crystal & system & theory & remark & result \\
\hline
a free-standing (101) film of 5 cation layers cut from tetragonal (P42/nmc) ZrO2 & indexed on a 3.6 × 3.6 × 5.2 Å cell, with 3 HCl taken up on each face per 45 Å² cell & one-shot HSE06 on r2SCAN+rVV10 orbitals and geometries & this method missed its lab check; sensitive to the arrangement of H; the k-mesh can miss a band edge & ionisation energy from the bulk band edge (mean of both faces) 9.18 eV \\
MnCp2 adsorbed on hydroxylated α-Al2O3(0001), with 15.3 bridging OH per nm² & coverage 0.73 per nm², intact & r2SCAN+rVV10 & - & net atoms-in-molecules (Bader) charge on the adsorbate 0.00 e; ΔE_vac on adsorption 0.12 eV; size of the Hirshfeld-partitioned spin moment on the adsorbed species 5.00 Bohr magnetons \\
H interstitial near SiO2 on polar-face 4H-SiC & 7.0 Å into the 4H-SiC from interface 2, the C face, (000-1), of 4H-SiC against SiO2, bonded to 1 C + 1 Si at charge +1, bonded to 4 Si at charge -1 & HSE & one site in one model; a metastable level; this method missed its lab check & ε(+1/0) − E_VBM, 4H-SiC 2.49 eV; ε(+1/0) relative to the conduction band minimum of 4H-SiC, measured downward 0.65 eV; thermodynamic charge-state transition energy (+1/0) measured from the valence band top of amorphous SiO2 4.95 eV; E_C − E_t (+1/0, a-SiO2) 2.52 eV; ε(0/-1) − E_VBM, 4H-SiC 1.10 eV; ε(0/-1) relative to the conduction band minimum of 4H-SiC, measured downward 2.03 eV \\
m-HfO2 & Br in an interstitial position (Br_i), in the lowest form on its migration path & r²SCAN & a rival form or path lies close; not checked against measurements & relaxation volume of the defect with charge +1, electron chemical potential at the VBM 24.1 Å3; Ω_rel for q = +1 with E_F at the conduction-band minimum 25.0 Å3 \\
Kr–Te pair (neutral atoms, isolated) & lowest electronic state found, positive if the Te end is positive & scalar-relativistic r2SCAN & - & permanent dipole moment (PDM) at R = 0.7 Å -3.43 D; permanent dipole moment (PDM) at R = 0.8 Å -3.14 D; permanent dipole moment (PDM) at R = 0.9 Å -3.15 D; permanent dipole moment (PDM) at R = 1 Å -3.42 D; permanent dipole moment (PDM) at R = 1.1 Å -3.74 D; permanent dipole moment (PDM) at R = 1.2 Å -3.98 D \\
amorphous ternary oxide containing indium and zinc in a mole ratio of 1 to 1 & In atom (with a share of the trapped electrons; neighbours O at 2.13, 2.15 and 2.25 Å; nearest metal Zn at 2.82 Å; 5.15 Å from the defect) at an O vacancy holding one H (charge -1; as H on metal; the missing O was bonded to 2 In and 1 Zn; nearest metals In at 1.9 Å, Zn at 2.1 Å, In at 2.2 Å, In at 3.2 Å and Zn at 3.6 Å) & LAK ΔSCF on r2SCAN geometries & not checked against measurements; a learned potential made the glass; the structure isn't a minimum in HSE06; it may ionize in a larger cell; metals trap two of the electrons, and in HSE06 such forms are almost never as stable as charge +1; without the cell's charged background, about 0.2 eV higher per unit of positive charge & E_B(In 3d) − ⟨E_B(In 3d, defect-free film)⟩ -0.59 eV \\
tetragonal HfO2 in P42/nmc with Mo at 6.25% of the cation sites and cation vacancies at 3.12% of the cation sites for charge neutrality & stress-free, one quasi-random Hf29Mo2O64 cell & r2SCAN+rVV10 & the tetragonal cell is distorted, and is tetragonal only on average & effective coordination number of molybdenum 4.6; mean bond distance of Mo to its bonded neighbours 1.842 Å; effective coordination number of hafnium 6.6; mean bond distance of Hf to its bonded neighbours 2.129 Å; effective coordination number of oxygen 3.1; mean bond distance of O to its bonded neighbours 2.097 Å \\
CCHCHC(C)CHC adsorbate on Ir(111) & - & rev-vdW-DF2 & this method missed its lab check & ΔE_f [CH4(g)/H2(g) reference] 7.15 eV \\